When the reaction Ru(tmm)(CO)3 → Ru(tmm)(CO)2* + CO (Ru(tmm)(CO)3 = tricarbonyl(trimethylenemethane)ruthenium) at a full inhibitor layer of HCOOH (bound by HCOOH + OH* → CHO2* + H2O; 1.4 per nm²), less one molecule per cell, on methylated a-SiO2 (SiOCH model) with 2.8 Si-CH3 and 1.4 OH per nm² (supercell area 1.45 nm², p_gas = 10 Pa) is calculated with transition-state theory on rev-vdW-DF2//r2SCAN+rVV10 (remark: not checked against measurements; an unconfirmed saddle; one patch of a glass that a learned potential made; the slab may have a lower form; with estimated vibrations), the log10 of the net rate per site in s⁻¹, ignoring competing reactions (150 °C) is -17.1, the log10 of the net rate per site in s⁻¹, ignoring competing reactions (250 °C) is -14.0 and the log10 of the net rate per site in s⁻¹, ignoring competing reactions (350 °C) is -11.8.